Q: What does ωB97M-V//r2SCAN+rVV10 give for CF2 adsorbed on AlN(0001), with three F for every four top Al atoms (coverage 1.00 per nm², intact) (remark: not checked against measurements; the slab has an unscreened polarization field; at best metastable, as a reacted form is lower in r2SCAN+rVV10; a bond of the surface opens)?
A: The electronic adsorption energy ΔE<sub>ads</sub>, exothermic negative is -1.54 eV.

Task: estimate the r2SCAN+rVV10 result for a gain peak (mostly the umbrella of CH3 bonded to Al; the higher in wavenumber of 2 such) in the infrared difference spectrum (after less before, reacting groups only, field normal to the surface, 20 cm-1 line width) of the step O-SiMe3* + Al2Me6 → O-Al2Me5* + SiMe4 (earlier: SiMe3(NMe2) binds at O-H and loses NMe2 as HNMe2) on hydroxylated α-Al2O3(0001), with 15.3 bridging OH per nm² (1.4 nm² cell) (remark: not checked against measurements; the product may have lower forms).
Answer: IR intensity gain per cell, expressed as a single line of equal peak height 21 km/mol

Q: What does RPBE//rev-vdW-DF2 give for the reaction Al(CH3)2Cl* → Al(CH3)Cl* + CH3* on Al/Ni-terminated NiAl(110) precovered with 3.0 Me-amd per nm² (1.64 nm² cell, Me-amd: N,N'-dimethylacetamidinate) (remark: any barrier to entering the layer is left out)?
A: The E<sub>a</sub>,app (from the gas-phase reactant) is 3.14 eV.

Q: What does optB86b-vdW on r2SCAN geometries give for Ti migration by the vacancy mechanism in Ni2Al3 in P-3m1 (on Ni's site, paired with a vacancy of Ni) (remark: the same calculation in r2SCAN missed its lab check; an upper bound)?
A: The activation energy of diffusion at a fixed vacancy concentration is 1.03 eV.

Task: estimate the r2SCAN + harmonic transition-state theory result for He<sub>i</sub> diffusion in orthorhombic TiSi in Pnma (∥ [010], fastest axis) (remark: not checked against measurements).
Answer: log10 diffusivity (m²/s, T = 100 °C) -11.8, log10 diffusivity (m²/s, T = 400 °C) -9.7, log10 diffusivity (m²/s, T = 800 °C) -8.7, diffusion E<sub>a</sub> (local Arrhenius slope, 400 °C) 0.35 eV and log₁₀ of the diffusivity prefactor in m²/s at 400 °C -7.0

Task: estimate the HSE06 on r2SCAN geometries result for an O atom (bonded to 1 In and 2 Ga; 3.82 Å from the defect) at an O vacancy (charge 0; the missing O was bonded to 1 In and 2 Ga; nearest metals Ga at 1.5 Å, Ga at 1.7 Å, In at 2.3 Å, In at 3.5 Å and In at 3.6 Å) in a-InGaO (In:Ga = 1:1) (remark: such values missed their lab check; a learned potential made the glass).
Answer: ¹⁷O quadrupole coupling constant (C_Q) 4.49 MHz

Task: estimate the HSE06 ΔSCF on r2SCAN geometries result for the C<sub>P</sub>–P<sub>In</sub> pair in zinc-blende InP (charge -1, atom: C with 1 P at 1.73 Å and 3 In at 2.32 Å, part of the defect) (remark: such values missed their lab check; one k-point can split like atoms by about 0.3 eV).
Answer: C 1s core-level binding energy shift relative to substitutional C on the P site in charge state -1 0.40 eV

Task: estimate the LC-ωPBE-D3(BJ)/SMD//B3LYP-D4 result for the aqueous cleavage of the Si-O bond of Si(CH3)F2-OSiH3 (a cluster model of a low-k organosilicate) by HF (3 further explicit waters, etchant at 1 mol/L, an alternative to the lowest path found, associative path) (remark: this method missed its lab check).
Answer: Gibbs free energy of activation ΔG‡ at 25 °C for the greatest climb from the reactants or any previously reached minimum 55.9 kJ/mol

Q: What does HSE06 on r2SCAN geometries give for an O atom (bonded to 1 Ga and 2 Zn; 3.74 Å from the defect) at an O vacancy (charge +2; the missing O was bonded to 2 Ga and 1 Zn; nearest metals Ga at 1.9 Å, Zn at 2.6 Å, Ga at 2.6 Å, Ga at 3.3 Å and Zn at 3.4 Å) in amorphous 1:3:2 indium-gallium-zinc oxide (remark: such values missed their lab check; a learned potential made the glass)?
A: The ¹⁷O quadrupole coupling constant (C_Q) is 5.12 MHz.

Task: estimate the r²SCAN result for an O atom (bonded to 2 In and 1 Ga; 2.21 Å from the defect) at an O vacancy holding two H (charge +2; as one H on metal and a hydroxyl; the missing O was bonded to 2 In and 2 Ga; nearest metals Ga at 1.8 Å, In at 2.4 Å, Ga at 2.4 Å, In at 2.4 Å and Ga at 3.4 Å) in amorphous In-Ga oxide (In:Ga = 3:1) (remark: not checked against measurements; a learned potential made the glass; without the cell's charged background, about 0.2 eV higher per unit of positive charge; with the core hole its sign may differ).
Answer: O 1s XPS binding energy shift (initial-state approximation) referenced to the mean of all O sites in the defect-free film 0.17 eV and ΔE<sub>B</sub>(O 1s, initial state) with respect to the same site in the defect-free cell 0.48 eV

Q: What does ωB97M-V//ωB97X-D3(BJ) give for the product complex of the gas-phase ligand exchange MoO2I2 + Al(N(CH3)2)3 → MoO2(N(CH3)2)I + Al(N(CH3)2)2I (singlet) (remark: not checked against measurements)?
A: The enthalpy relative to the separated reactants at 298 K is -219.6 kJ/mol.

Q: What does HSE06 ΔSCF on r2SCAN+rVV10 geometries give for a Zr atom (bonded to 4 N, and to O of the surface) of intact adsorbed Zr(NEtMe)4 on dehydrated amorphous SiO<sub>2</sub> surface exposing strained silicon atoms and bearing 1.4 free OH groups per square nanometer (θ = 0.69 nm⁻²) (remark: not checked against measurements; one small patch, and a learned potential made the glass; the surface is metastable, as it has a lower form; at best metastable, as a reacted form is lower; less sure for a transition metal in a compound)?
A: The core-level Zr 3d5/2 binding-energy shift (relative to Zr bonded to 4 N in gaseous Zr(NEtMe)4) is 1.03 eV.